reaction IrO(Cp)* → Ir(Cp)* + O* on Ir(111)
functional: rev-vdW-DF2
remark: this method puts whole depositions too far uphill
energy change of the surface reaction, each species adsorbed on its own: -0.18 eV

reaction Mo((CH3)3CN)2* → Mo(CH3C(CH2)(CH3)N)((CH3)3CN)* + H* on Mo(110)
functional: r2SCAN+rVV10//rev-vdW-DF2
remark: this method puts whole depositions too far uphill; a ligand is bound by another atom than usual
energy change of the surface reaction, each species adsorbed on its own: -0.75 eV

amorphous Si3N4 with 4.3 NH2 and 4.3 NH per nm², reaction N-H* + Mo(NtBu)2(NMe2)2 → N-Mo(NtBu)2(NMe2)* + HNMe2 (Mo(NtBu)2(NMe2)2 = bis(tert-butylimido)bis(dimethylamido)molybdenum), 2.33 nm² cell
functional: rev-vdW-DF2//r2SCAN+rVV10
remark: not checked against measurements; its edge-sharing tetrahedra may be unusually reactive; one patch of a glass that a learned potential made; the slab has a lower form
ΔE_rxn (separated reactants → separated products): -0.62 eV

reaction Ni(CH2CHCH2)(Cp)* + H* → Ni(CH2CHCH2)* + CpH* on Al/Ni-terminated NiAl(110)
functional: rev-vdW-DF2
remark: this method puts whole depositions too far uphill
energy change of the surface reaction, each species adsorbed on its own: -0.57 eV

reaction cod* → cyclo[CH2CH2CHCHCH2CHCHCH]* + H* on Rh(211), cod: 1,5-cyclooctadiene
functional: RPBE//rev-vdW-DF2
remark: not checked against measurements
energy change of the surface reaction, each species adsorbed on its own: -0.14 eV

step with initial state CO* and final state C* + O* on Ru (0001)
functional: rev-vdW-DF2
remark: not checked against measurements
energy change of the surface reaction, each species adsorbed on its own: -0.25 eV

CH3CH(CH3)O* → CH3C(CH3)O* + H* on Cu(111)
functional: rev-vdW-DF2
remark: not checked against measurements
energy change of the surface reaction, each species adsorbed on its own: 0.55 eV

a-SiO2 slab with 4.1 surface OH per nm², reaction C4H10O3P* + H* → BuPO3H2 at a full inhibitor layer of butylphosphonic acid (bound by BuPO3H2 + OH* → PC4H10O3* + H2O; 3.4 per nm²), 1.45 nm² supercell
functional: HSE06-D3(BJ)//r2SCAN+rVV10
remark: r2SCAN+rVV10 missed its lab check on layers' densities and losses; one patch of a glass that a learned potential made; other bonds change too; the slab has a lower form
ΔE_rxn to the adsorbed products: 0.89 eV
ΔE_rxn to the separated products: 3.72 eV
E_des of the gaseous product: 2.83 eV